Computed values

## bare AlN(10-10) slab, etch step *AlCl + HCl(g) → *AlCl-Cl + H (on 1 N), where Cl is shared with Al (HCl splitting its H-Cl bond; once the site has reacted with 1 HCl), 0.93 nm² cell
r²SCAN+rVV10 results
zero-point energy correction to the adsorption energy prior to reaction: 0.03 eV